Computed values

Na₂SnSe₃ in Cc, #9 / r2SCAN+rVV10 / E_form: -0.90 eV atom⁻¹
O in C2/m / r2SCAN+D4 / E_form: -0.07 eV atom⁻¹